DFT results

m-HfO2, Li–Ca defect pair (Li_i–Ca_Hf), charge 0, spin 1/2, about C1 symmetry, nucleus: Hf with 7 O at 2.05 to 2.24 Å, 2.12 Å from the atom with the most spin
functional: hybrid DFT (HSE06)
remark: this charge is never the stable one; the isotropic part lacks core polarization
smallest-magnitude principal value of the ¹⁷⁷Hf hyperfine tensor: -14.4 MHz
¹⁷⁷Hf A-tensor eigenvalue of intermediate magnitude: -14.9 MHz
¹⁷⁷Hf A-tensor eigenvalue of largest magnitude: -16.4 MHz

ZrHfO4 (Pc), Si–Sc defect pair (Si_Hf–Sc_Hf), polar orthorhombic phase, Hf and Zr in alternate (001) planes, charge 0, spin 1/2, about C1 symmetry, nucleus: Hf with 7 O at 2.10 to 2.23 Å, 3.63 Å from the atom with the most spin
functional: hybrid DFT (HSE06)
remark: a lower, rearranged state exists; the isotropic part lacks core polarization
smallest-magnitude principal value of the ¹⁷⁷Hf hyperfine tensor: -6.91 MHz
¹⁷⁷Hf A-tensor eigenvalue of intermediate magnitude: -7.54 MHz
¹⁷⁷Hf A-tensor eigenvalue of largest magnitude: -7.81 MHz